Calculated properties

With DD-PBE0 on HSE06 geometries, we obtain for Si on Hf's site next to Ta on Hf's site in HfO2 (space group Pca21) (charge -2, spin 1/2, about C1 symmetry, nucleus: Hf with 7 O at 2.03 to 2.25 Å, 3.48 Å from the atom with the most spin) (remark: the electron may be partly the host's own) a net spin on the atom (in its Voronoi cell) of 0.002 electrons. Calculations on the phosphorus–oxygen complex (P_C–O_i) in 4H-SiC (4H polytype, charge 0, spin 1/2, on the quasi-cubic site of C, about C1 symmetry, nucleus: C with 4 Si at 1.87 to 1.89 Å, 4.44 Å from the atom with the most spin) with r2SCAN on HSE06 geometries (remark: this charge is never the stable one; probably depends on the cell's size; sensitive to the k-mesh) yield a net spin on the atom (in its Voronoi cell) of 0.013 electrons.